First-principles data

AsO₁₀V₃ in P4̄ (along: 0 0 1) was studied in r2SCAN+U, where its ideal tensile strength in the [001] direction equals 1.60 GPa and its critical strain at the ideal tensile strength equals 12 %.